Simulation summary

At the harmonic transition-state theory on optB88-vdW//rev-vdW-DF2 level, the reaction Ir(EtCp)(CO)2* + O* → Ir(CO)2* + cyclo[C(CH2CH3)(O)CHCHCHCH]* on Ir(111) (remark: the same calculation in rev-vdW-DF2 missed its lab check on barriers; an adsorbate's ring lies on the surface, and has nearly left its metal; the saddle is only one stage's, and another may be higher; a lower path, on which other bonds change too, may exist; a much lower path may exist; DFT didn't follow the whole path) shows a log10 of the site-normalized forward rate constant in s⁻¹ at unit coverages, 200 °C of -3.2, a log10 of the site-normalized forward rate constant in s⁻¹ at unit coverages, 300 °C of -0.4 and a log10 of the site-normalized forward rate constant in s⁻¹ at unit coverages, 400 °C of 1.7.

At the harmonic transition-state theory on optB88-vdW//rev-vdW-DF2 level, decomposition of surface-bound CO into carbon and O adatoms on Rh(100) (remark: the same calculation in rev-vdW-DF2 missed its lab check on barriers) shows a base-10 logarithm of the forward reaction rate constant in s⁻¹ at 200 °C of -10.0, a base-10 logarithm of the forward reaction rate constant in s⁻¹ at 300 °C of -6.1, a base-10 logarithm of the forward reaction rate constant in s⁻¹ at 400 °C of -3.4, a log₁₀(k_−1/s⁻¹), reverse step, per site with θ = 1 for each reacting adsorbate, T = 300 °C of -2.8 and a log10 of the reactive sticking coefficient at 300 °C of -4.3.

At the harmonic transition-state theory on rev-vdW-DF2 level, the reaction RuOF4* → RuF4* + O* on Ru(0001) precovered with 9.8 O per nm² (1.02 nm² cell) (remark: this method missed its lab check on clean surfaces' barriers; the layer rearranges into a higher form than its reference, and a lower one may exist; may be too fast, as any rise to the separated fragments isn't counted) shows a base-10 logarithm of the forward reaction rate constant in s⁻¹ at 200 °C of 7.9, a base-10 logarithm of the forward reaction rate constant in s⁻¹ at 300 °C of 8.7 and a base-10 logarithm of the forward reaction rate constant in s⁻¹ at 400 °C of 9.3.

At the harmonic transition-state theory on optB88-vdW//rev-vdW-DF2 level, the reaction MoCp2Cl2* + H* → MoCpCl2* + CpH* on Mo(110) precovered with 11.4 H per nm² (A = 1.75 nm²) (remark: the same calculation in rev-vdW-DF2 missed its lab check on clean surfaces' barriers; an adsorbed state may be short-lived; only an estimate, as no saddle converged; may be too fast, as any rise to the separated fragments isn't counted) shows a log10 of the site-normalized forward rate constant in s⁻¹ at unit coverages, 200 °C of 4.1, a log10 of the site-normalized forward rate constant in s⁻¹ at unit coverages, 300 °C of 5.9 and a log10 of the site-normalized forward rate constant in s⁻¹ at unit coverages, 400 °C of 7.2.